Relaxed structures from a DFT study of (CH3)3CNH2 adsorbed on Ru(0001) precovered with 1.3 dmbd per nm²

They can include metastable forms and reference structures, such as a clean host or a free molecule. Learned potentials proposed many of the starting structures, and made any amorphous part.

A slab (C16H31NRu100), relaxed in rev-vdW-DF2 with the first 50 atoms held:
148
Lattice="13.5531 0 0 -6.7765 11.7373 0 0 0 25" pbc="T T F"
Ru 0 1.565 6
Ru 2.711 1.565 6
Ru 5.421 1.565 6
Ru 8.132 1.565 6
Ru 10.842 1.565 6
Ru -1.355 3.912 6
Ru 1.355 3.912 6
Ru 4.066 3.912 6
Ru 6.777 3.912 6
Ru 9.487 3.912 6
Ru -2.711 6.26 6
Ru 0 6.26 6
Ru 2.711 6.26 6
Ru 5.421 6.26 6
Ru 8.132 6.26 6
Ru -4.066 8.607 6
Ru -1.355 8.607 6
Ru 1.355 8.607 6
Ru 4.066 8.607 6
Ru 6.776 8.607 6
Ru -5.421 10.955 6
Ru -2.711 10.955 6
Ru 0 10.955 6
Ru 2.711 10.955 6
Ru 5.421 10.955 6
Ru 1.355 0.782 8.138
Ru 4.066 0.782 8.138
Ru 6.777 0.782 8.138
Ru 9.487 0.782 8.138
Ru 12.198 0.782 8.138
Ru 0 3.13 8.138
Ru 2.711 3.13 8.138
Ru 5.421 3.13 8.138
Ru 8.132 3.13 8.138
Ru 10.843 3.13 8.138
Ru -1.355 5.477 8.138
Ru 1.355 5.477 8.138
Ru 4.066 5.477 8.138
Ru 6.777 5.477 8.138
Ru 9.487 5.477 8.138
Ru -2.711 7.825 8.138
Ru 0 7.825 8.138
Ru 2.711 7.825 8.138
Ru 5.421 7.825 8.138
Ru 8.132 7.825 8.138
Ru -4.066 10.172 8.138
Ru -1.355 10.172 8.138
Ru 1.355 10.172 8.138
Ru 4.066 10.172 8.138
Ru 6.777 10.172 8.138
Ru 5.42 10.954 10.232
Ru -0.003 1.565 10.272
Ru 2.714 1.566 10.278
Ru 5.417 1.572 10.274
Ru 8.129 1.567 10.252
Ru 10.851 1.555 10.28
Ru -1.344 3.914 10.281
Ru 1.355 3.913 10.282
Ru 4.067 3.914 10.265
Ru 6.77 3.921 10.293
Ru 9.48 3.922 10.265
Ru -2.706 6.262 10.257
Ru -0.004 6.268 10.272
Ru 2.704 6.265 10.273
Ru 5.427 6.258 10.276
Ru 8.128 6.262 10.274
Ru -4.054 8.597 10.284
Ru -1.361 8.606 10.267
Ru 1.353 8.607 10.274
Ru 4.061 8.597 10.276
Ru 6.78 8.61 10.274
Ru -5.422 10.956 10.283
Ru -2.716 10.961 10.269
Ru 0.008 10.97 10.271
Ru 2.711 10.962 10.292
Ru 1.394 0.798 12.338
Ru 4.07 0.788 12.34
Ru 6.762 0.819 12.332
Ru 0.032 3.145 12.334
Ru 2.704 3.132 12.34
Ru 5.405 3.098 12.331
Ru 8.127 3.134 12.327
Ru 10.828 3.173 12.347
Ru -1.353 5.445 12.329
Ru 1.372 5.453 12.333
Ru 4.033 5.481 12.33
Ru 9.484 5.498 12.311
Ru 2.746 7.809 12.326
Ru 5.415 7.809 12.324
Ru 8.131 7.847 12.323
Ru 4.055 10.135 12.349
Ru -4.094 10.192 12.326
Ru -1.334 10.231 12.338
Ru 12.23 0.767 12.433
Ru 6.768 5.489 12.418
Ru -2.735 7.826 12.442
Ru 0.003 7.845 12.409
Ru 1.354 10.19 12.351
Ru 6.812 10.168 12.353
Ru 9.502 0.807 12.465
C -0.112 9.335 14.118
C 5.269 11.025 14.086
C 9.762 2.228 14.162
H 4.409 10.258 14.228
H 10.611 3.004 14.262
H -0.991 10.028 14.325
C 11.662 0.636 14.501
C 10.175 0.879 14.525
H 0.797 9.831 14.526
C -1.63 7.386 14.647
C -0.28 7.944 14.553
C -2.82 8.178 14.61
H 6.181 10.591 14.554
H 8.868 2.632 14.669
H -1.088 5.247 14.732
N 6.905 5.332 14.657
H 5.471 7.705 14.739
H 6.925 4.306 14.75
H 4.157 5.593 14.774
H 7.877 5.646 14.783
H -2.767 9.251 14.821
H -3.716 7.708 15.027
H -2.785 5.625 15.147
H 1.792 7.788 15.136
C -1.752 5.992 15.221
H 0.916 6.255 15.261
H 0.024 1.117 15.397
C 0.82 7.342 15.402
H 8.293 0.348 15.465
C 12.511 1.354 15.53
H -1.147 2.447 15.452
H 2.745 10.797 15.529
C 9.37 0.148 15.581
H 7.017 7.856 15.62
H 4.701 4.182 15.719
C 4.673 5.283 15.704
C 6.011 7.407 15.661
C 6.07 5.888 15.78
H -1.46 6.009 16.289
H 0.63 7.536 16.476
H 5.469 7.833 16.519
H 9.676 0.481 16.592
H 12.21 1.056 16.553
H 4.062 5.631 16.551
C 6.751 5.488 17.098
H 6.822 4.393 17.186
H 7.767 5.909 17.159
H 6.177 5.862 17.959

A slab (C16H31NRu100), relaxed in rev-vdW-DF2 with the first 50 atoms held:
148
Lattice="13.5531 0 0 -6.7765 11.7373 0 0 0 25" pbc="T T F"
Ru 0 1.565 6
Ru 2.711 1.565 6
Ru 5.421 1.565 6
Ru 8.132 1.565 6
Ru 10.842 1.565 6
Ru -1.355 3.912 6
Ru 1.355 3.912 6
Ru 4.066 3.912 6
Ru 6.777 3.912 6
Ru 9.487 3.912 6
Ru -2.711 6.26 6
Ru 0 6.26 6
Ru 2.711 6.26 6
Ru 5.421 6.26 6
Ru 8.132 6.26 6
Ru -4.066 8.607 6
Ru -1.355 8.607 6
Ru 1.355 8.607 6
Ru 4.066 8.607 6
Ru 6.776 8.607 6
Ru -5.421 10.955 6
Ru -2.711 10.955 6
Ru 0 10.955 6
Ru 2.711 10.955 6
Ru 5.421 10.955 6
Ru 1.355 0.782 8.138
Ru 4.066 0.782 8.138
Ru 6.777 0.782 8.138
Ru 9.487 0.782 8.138
Ru 12.198 0.782 8.138
Ru 0 3.13 8.138
Ru 2.711 3.13 8.138
Ru 5.421 3.13 8.138
Ru 8.132 3.13 8.138
Ru 10.843 3.13 8.138
Ru -1.355 5.477 8.138
Ru 1.355 5.477 8.138
Ru 4.066 5.477 8.138
Ru 6.777 5.477 8.138
Ru 9.487 5.477 8.138
Ru -2.711 7.825 8.138
Ru 0 7.825 8.138
Ru 2.711 7.825 8.138
Ru 5.421 7.825 8.138
Ru 8.132 7.825 8.138
Ru -4.066 10.172 8.138
Ru -1.355 10.172 8.138
Ru 1.355 10.172 8.138
Ru 4.066 10.172 8.138
Ru 6.777 10.172 8.138
Ru 10.841 1.561 10.243
Ru -2.712 6.263 10.235
Ru 2.709 6.258 10.244
Ru 0.005 1.561 10.278
Ru 2.717 1.56 10.277
Ru 5.42 1.563 10.281
Ru 8.144 1.57 10.281
Ru -1.361 3.924 10.275
Ru 1.365 3.922 10.274
Ru 4.071 3.892 10.265
Ru 6.778 3.914 10.277
Ru 9.494 3.91 10.279
Ru -0.002 6.256 10.275
Ru 5.423 6.265 10.285
Ru 8.112 6.268 10.266
Ru -4.059 8.606 10.283
Ru -1.357 8.601 10.283
Ru 1.363 8.604 10.274
Ru 4.055 8.601 10.279
Ru 6.785 8.61 10.25
Ru -5.417 10.954 10.274
Ru -2.709 10.958 10.274
Ru 0 10.955 10.272
Ru 2.7 10.96 10.273
Ru 5.423 10.957 10.284
Ru 1.357 0.763 12.325
Ru 6.82 0.786 12.328
Ru 9.459 0.779 12.336
Ru 12.212 0.792 12.336
Ru 0.047 3.11 12.346
Ru 2.698 3.114 12.32
Ru 8.113 3.125 12.338
Ru 5.452 3.15 12.326
Ru 1.359 5.473 12.342
Ru 6.793 5.467 12.334
Ru 9.446 5.489 12.344
Ru 8.126 7.836 12.326
Ru 0.004 7.854 12.33
Ru -4.069 10.147 12.327
Ru -1.334 10.148 12.327
Ru 1.339 10.193 12.334
Ru 4.067 10.216 12.349
Ru 6.808 10.193 12.345
Ru 4.074 0.774 12.419
Ru 10.869 3.125 12.44
Ru 4.078 5.436 12.352
Ru -2.706 7.841 12.355
Ru 5.421 7.849 12.439
Ru -1.358 5.506 12.454
Ru 2.688 7.804 12.455
C -1.331 2.579 14.136
C -2.749 6.024 14.108
C 2.932 6.364 14.127
C 5.21 9.309 14.131
H 3.786 5.591 14.247
H 9.705 5.668 14.23
H -0.243 2.934 14.264
H 4.36 10.081 14.255
C 11.243 3.596 14.506
C -1.783 5.008 14.514
C 3.328 7.712 14.513
C 4.815 7.959 14.508
N 4.111 1.022 14.647
H 12.132 1.587 14.622
H 2.029 5.939 14.608
H -2.673 7.021 14.591
H 6.115 9.729 14.615
H 4.93 1.641 14.742
H 3.29 1.634 14.764
H -3.893 10.283 14.787
H -1.398 10.292 14.765
H 9.843 2.196 15.39
H 9.29 3.881 15.432
H 5.548 6.128 15.438
H 6.724 7.456 15.402
H 1.428 8.215 15.427
C 10.178 3.236 15.523
H 0.128 4.717 15.516
H -0.427 6.408 15.46
C 5.657 7.219 15.529
C 2.497 8.449 15.544
H 2.604 9.541 15.452
C -0.76 5.365 15.573
H -0.472 11.539 15.64
C -3.894 10.898 15.708
C -1.382 10.918 15.678
H -4.813 11.505 15.703
C 4.133 0.032 15.78
H -1.31 10.241 16.543
H 10.578 3.347 16.55
H -1.197 5.248 16.584
H 5.355 7.51 16.555
H 2.809 8.16 16.567
H -3.928 10.212 16.569
C 4.142 0.835 17.09
H 5.031 1.483 17.146
H 3.244 1.468 17.168
H 4.158 0.159 17.957

A slab (C16H31NRu100), relaxed in rev-vdW-DF2 with the first 50 atoms held:
148
Lattice="13.5531 0 0 -6.7765 11.7373 0 0 0 25" pbc="T T F"
Ru 0 1.565 6
Ru 2.711 1.565 6
Ru 5.421 1.565 6
Ru 8.132 1.565 6
Ru 10.842 1.565 6
Ru -1.355 3.912 6
Ru 1.355 3.912 6
Ru 4.066 3.912 6
Ru 6.777 3.912 6
Ru 9.487 3.912 6
Ru -2.711 6.26 6
Ru 0 6.26 6
Ru 2.711 6.26 6
Ru 5.421 6.26 6
Ru 8.132 6.26 6
Ru -4.066 8.607 6
Ru -1.355 8.607 6
Ru 1.355 8.607 6
Ru 4.066 8.607 6
Ru 6.776 8.607 6
Ru -5.421 10.955 6
Ru -2.711 10.955 6
Ru 0 10.955 6
Ru 2.711 10.955 6
Ru 5.421 10.955 6
Ru 1.355 0.782 8.138
Ru 4.066 0.782 8.138
Ru 6.777 0.782 8.138
Ru 9.487 0.782 8.138
Ru 12.198 0.782 8.138
Ru 0 3.13 8.138
Ru 2.711 3.13 8.138
Ru 5.421 3.13 8.138
Ru 8.132 3.13 8.138
Ru 10.843 3.13 8.138
Ru -1.355 5.477 8.138
Ru 1.355 5.477 8.138
Ru 4.066 5.477 8.138
Ru 6.777 5.477 8.138
Ru 9.487 5.477 8.138
Ru -2.711 7.825 8.138
Ru 0 7.825 8.138
Ru 2.711 7.825 8.138
Ru 5.421 7.825 8.138
Ru 8.132 7.825 8.138
Ru -4.066 10.172 8.138
Ru -1.355 10.172 8.138
Ru 1.355 10.172 8.138
Ru 4.066 10.172 8.138
Ru 6.777 10.172 8.138
Ru 9.489 3.909 10.232
Ru 1.353 8.61 10.231
Ru 0.003 1.562 10.275
Ru 2.715 1.562 10.292
Ru 5.418 1.562 10.283
Ru 8.125 1.556 10.272
Ru 10.845 1.571 10.276
Ru -1.353 3.916 10.273
Ru 1.357 3.908 10.251
Ru 4.072 3.909 10.265
Ru 6.777 3.918 10.28
Ru 8.142 6.248 10.281
Ru -2.717 6.258 10.269
Ru 0.005 6.255 10.282
Ru 2.704 6.276 10.281
Ru 5.426 6.271 10.255
Ru -4.06 8.609 10.274
Ru -1.371 8.606 10.278
Ru 4.063 8.603 10.289
Ru 6.769 8.608 10.278
Ru -5.418 10.96 10.262
Ru -2.716 10.963 10.281
Ru 0.002 10.96 10.274
Ru 2.713 10.95 10.279
Ru 5.42 10.959 10.275
Ru 9.493 0.743 12.329
Ru 1.325 0.786 12.333
Ru 6.809 0.784 12.327
Ru 12.2 0.79 12.338
Ru -0.017 3.121 12.329
Ru 2.705 3.125 12.331
Ru 5.445 3.125 12.327
Ru 8.117 3.095 12.348
Ru 4.086 5.442 12.341
Ru -1.343 5.482 12.332
Ru -2.695 7.832 12.329
Ru -0.047 7.821 12.341
Ru 5.424 7.852 12.336
Ru -4.077 10.159 12.329
Ru -1.378 10.172 12.322
Ru 4.103 10.19 12.337
Ru 6.767 10.209 12.331
Ru 4.073 0.78 12.415
Ru 10.884 3.126 12.353
Ru 9.525 5.457 12.432
Ru 2.702 7.858 12.44
Ru 8.121 7.87 12.355
Ru 1.367 10.201 12.352
Ru 1.387 5.476 12.455
Ru 6.8 5.496 12.461
C 9.333 3.982 14.089
C 1.308 8.424 14.081
H 8.477 3.213 14.232
C 2.725 4.981 14.16
C 7.061 6.936 14.162
H 0.212 8.066 14.221
H 3.817 5.336 14.259
H 7.912 7.711 14.266
C 8.956 5.333 14.498
C 7.47 5.586 14.523
C 1.754 6.007 14.517
C 2.281 7.42 14.507
H 10.244 3.545 14.555
H 1.385 9.431 14.551
N 4.064 0.977 14.653
H 2.635 4.001 14.664
H 6.17 7.354 14.663
H -1.432 10.254 14.702
H 3.206 1.535 14.77
H 4.849 1.634 14.766
H -3.912 10.23 14.769
H 0.344 4.625 15.416
H -2.682 5.793 15.397
H -3.831 7.146 15.429
H 3.669 8.817 15.419
H 6.784 3.75 15.475
H 5.603 5.077 15.514
C 0.693 5.661 15.542
C 9.809 6.052 15.523
H -0.186 6.319 15.456
C 6.675 4.841 15.579
H 4.145 7.11 15.584
C 3.286 7.797 15.575
C -1.39 10.868 15.626
H -0.486 11.497 15.572
C -3.899 10.823 15.705
H -4.826 11.417 15.736
C -2.656 11.705 15.769
H 9.5 5.771 16.549
H -3.905 10.115 16.548
H -1.293 10.177 16.477
H 7.027 5.123 16.59
H 1.1 5.771 16.567
H 2.816 7.75 16.577
C 4.149 0.747 17.093
H 5.035 1.401 17.143
H 3.248 1.372 17.199
H 4.187 0.057 17.948

A slab (C16H31NRu100), relaxed in rev-vdW-DF2 with the first 50 atoms held:
148
Lattice="13.5531 0 0 -6.7765 11.7373 0 0 0 25" pbc="T T F"
Ru 0 1.565 6
Ru 2.711 1.565 6
Ru 5.421 1.565 6
Ru 8.132 1.565 6
Ru 10.842 1.565 6
Ru -1.355 3.912 6
Ru 1.355 3.912 6
Ru 4.066 3.912 6
Ru 6.777 3.912 6
Ru 9.487 3.912 6
Ru -2.711 6.26 6
Ru 0 6.26 6
Ru 2.711 6.26 6
Ru 5.421 6.26 6
Ru 8.132 6.26 6
Ru -4.066 8.607 6
Ru -1.355 8.607 6
Ru 1.355 8.607 6
Ru 4.066 8.607 6
Ru 6.776 8.607 6
Ru -5.421 10.955 6
Ru -2.711 10.955 6
Ru 0 10.955 6
Ru 2.711 10.955 6
Ru 5.421 10.955 6
Ru 1.355 0.782 8.138
Ru 4.066 0.782 8.138
Ru 6.777 0.782 8.138
Ru 9.487 0.782 8.138
Ru 12.198 0.782 8.138
Ru 0 3.13 8.138
Ru 2.711 3.13 8.138
Ru 5.421 3.13 8.138
Ru 8.132 3.13 8.138
Ru 10.843 3.13 8.138
Ru -1.355 5.477 8.138
Ru 1.355 5.477 8.138
Ru 4.066 5.477 8.138
Ru 6.777 5.477 8.138
Ru 9.487 5.477 8.138
Ru -2.711 7.825 8.138
Ru 0 7.825 8.138
Ru 2.711 7.825 8.138
Ru 5.421 7.825 8.138
Ru 8.132 7.825 8.138
Ru -4.066 10.172 8.138
Ru -1.355 10.172 8.138
Ru 1.355 10.172 8.138
Ru 4.066 10.172 8.138
Ru 6.777 10.172 8.138
Ru 10.84 1.565 10.235
Ru -4.065 8.608 10.241
Ru 0.007 10.954 10.249
Ru -0.01 1.561 10.28
Ru 2.718 1.566 10.274
Ru 5.425 1.557 10.275
Ru 8.137 1.563 10.281
Ru -1.347 3.913 10.288
Ru 1.365 3.918 10.254
Ru 4.07 3.914 10.275
Ru 6.772 3.916 10.281
Ru 9.478 3.927 10.263
Ru 0.001 6.24 10.269
Ru -2.705 6.266 10.275
Ru 2.712 6.257 10.275
Ru 5.421 6.258 10.275
Ru 8.132 6.264 10.287
Ru -1.364 8.602 10.275
Ru 1.362 8.608 10.271
Ru 4.069 8.606 10.278
Ru 6.78 8.605 10.278
Ru -5.43 10.954 10.27
Ru -2.701 10.951 10.274
Ru 2.714 10.959 10.287
Ru 5.423 10.959 10.274
Ru 1.397 0.772 12.341
Ru 4.11 0.788 12.331
Ru 6.784 0.807 12.331
Ru 2.747 3.131 12.342
Ru 5.416 3.084 12.326
Ru 8.112 3.115 12.319
Ru 10.82 3.165 12.348
Ru -1.344 5.474 12.339
Ru 1.36 5.492 12.333
Ru 4.045 5.482 12.335
Ru 9.517 5.455 12.322
Ru 0.05 7.797 12.348
Ru 2.745 7.807 12.332
Ru 8.13 7.833 12.345
Ru 5.422 7.852 12.328
Ru 4.068 10.135 12.336
Ru -4.077 10.189 12.342
Ru 1.388 10.18 12.343
Ru 6.752 10.16 12.327
Ru 9.474 0.773 12.355
Ru 12.178 0.77 12.443
Ru 0.02 3.114 12.447
Ru 6.77 5.477 12.413
Ru -1.335 10.153 12.437
Ru -2.727 7.807 12.457
C 11.028 1.69 14.105
C 1.165 2.201 14.143
C -3.855 8.74 14.118
C -0.167 9.244 14.121
H 10.785 2.817 14.235
H 0.081 8.122 14.25
H -4.093 9.868 14.237
H 1.413 1.081 14.257
C 12.391 1.358 14.506
C -0.206 2.524 14.514
C -2.49 8.407 14.515
C -1.533 9.573 14.507
H 10.202 1.118 14.58
H 1.977 2.776 14.631
N 6.947 5.277 14.649
H -4.681 8.179 14.601
H 0.65 9.822 14.599
H 7.021 4.25 14.71
H 4.188 5.61 14.733
H 7.906 5.624 14.79
H 5.636 7.675 14.856
H -1.441 4.058 15.446
H 0.296 4.428 15.419
H -3.007 6.518 15.442
H 5.084 11.202 15.418
H -1.024 11.482 15.398
H 6.824 11.547 15.446
C 12.603 0.267 15.537
C -0.437 3.616 15.539
H 4.697 4.091 15.525
H -1.273 6.882 15.481
C -1.751 10.668 15.532
H -2.757 11.107 15.454
C 4.684 5.187 15.63
C -2.275 7.332 15.56
C 6.09 5.755 15.791
C 6.058 7.28 15.798
H 7.068 7.705 15.922
H 4.064 5.454 16.5
H 12.512 0.682 16.56
H -0.339 3.205 16.564
H 5.431 7.641 16.627
H -2.378 7.756 16.578
H -1.635 10.261 16.556
H 6.754 4.132 17.096
C 6.723 5.232 17.09
H 7.752 5.61 17.204
H 6.141 5.562 17.963
